formula & space group & method & calculated exciton binding energy included in the optical gap [eV] \\
\hline
Ba2 Bi1 In1 O6 & R-3, no. 148 & the Wannier-Mott model (on r²SCAN's masses and permittivity) & 0.13 \\